wurtzite GaN (P63mc), Si on Ga's site next to a vacancy of N, net spin 1 μB at charge +1 and 0 μB at charge 0 by DFT-r2SCAN (remark: a lower electronic state was found; the pair isn't bound at some charges; such energies were too low in their lab check) -> vertical photoionization energy (electron release from charge 0) 1.01 eV, vertical emission energy if radiative (hole capture at charge 0) 1.35 eV